First-principles data

compound	symmetry	theory	remark	formation energy referenced to the I4mm phases of WMo2Co2 and WMo2Ru2 [meV atom⁻¹]
orthorhombic RuCo3Mo4W2	Amm2, orthorhombic	DFT-r2SCAN	doubtful: the cell and its end members may not have kept one structure	-7.848